Task: estimate the rMGGAC result for a neutral vacancy on the O sublattice (next to 3 Pd) in a sheet of Pd₂GeO₆ (supercell of 27 atoms) (remark: doubtful).
Answer: ionisation energy 8.13 eV

Task: estimate the PET-OMat-S (machine-learned potential) result for BaAu3Si (space group I4mm).
Answer: G_Hill 19.15 GPa, Hill Young's modulus E_H 52.64 GPa, elastic constant C11 109.7 GPa, elastic constant C12 38.64 GPa, elastic constant C13 62.34 GPa and elastic constant C33 82.49 GPa

Task: estimate the r²SCAN+SOC result for BaCa₄Te₂Se₃ (space group Cm) (remark: doubtful: it includes the strain energy of another functional's geometry).
Answer: formation energy -2.13 eV per atom

Task: estimate the HISS+SOC result for a (11-20)-oriented surface of Ga₃Al₂P₃Sb₂ (space group R3m) (t_film = 4.0 Å).
Answer: computed smallest valence-to-conduction band gap at the same k-point 2.707 eV

Q: What does vdW-DF3-opt1 give for Ta₅AlSi₂ (tantalum aluminum silicide) (space group I4/mcm)?
A: The electronic DOS in a window of about ±0.4 eV centered on the Fermi energy is 0.289 states/eV per atom.

Q: What does SCAN give for intermetallic Mg₄RhAg (space group P4/mmm)?
A: The electronic DOS in a window of about ±0.4 eV centered on the Fermi energy is 0.276 states/eV per atom.

Task: estimate the GGA-PBEsol result for TiNb₂C₂ (titanium niobium carbide) (space group C2/c).
Answer: mean atomic volume 12.6 Å3/atom

Task: estimate the vdW-DF-cx result for GeScGaTe₄ (space group I-4).
Answer: conduction-band effective mass 0.46 m_e